First-principles data

* C (Fd-3m), Nb on C's site, charge 0, spin 1/2, about D2d symmetry, nucleus: C with 3 C at 1.49 to 1.50 Å and 1 Nb at 1.89 Å, 1.89 Å from the atom with the most spin, mean of 4 alike: DD-PBE0 on HSE06 geometries ¹³C Fermi contact term a -11.8 MHz, b(¹³C) (where A∥ = a + 2b) -0.67 MHz, net unpaired spin inside the atomic Voronoi polyhedron 0.023 electrons
* 3C-carborundum (F-43m, No. 216), Zn atom occupying a Si lattice site (ZnSi), 3C polytype, charge -1, spin 1/2, about C3v symmetry, nucleus: C with 4 Si at 1.88 to 1.90 Å, 2.93 Å from the atom with the most spin, mean of 3 alike: r2SCAN on HSE06 geometries (remark: in a test radical the isotropic part was over 25% off the all-electron value) ¹³C Fermi contact term a 15.8 MHz, b(¹³C) (where A∥ = a + 2b) 5.18 MHz